DFT results

r2SCAN+U run on kamchatkite KCu3O9S2Cl in Pnma finished: S–O nearest-neighbor distance = 1.46 Å, Cu–O nearest-neighbor distance = 1.92 Å, Cu–Cl nearest-neighbor distance = 2.35 Å, K–O nearest-neighbor distance = 2.78 Å
DFT-r2SCAN run on PtSi2 in Cmce finished: unscreened Drude plasma frequency ħω_p = 4.38 eV, minimum Drude plasma frequency over polarization directions = 3.44 eV, energy of the lowest plasmon mode = 20.92 eV, α_s (opaque sample) = 48 %, daylight transmission at 10 nm thickness = 30 %, hyperbolic bandwidth = 0.00 eV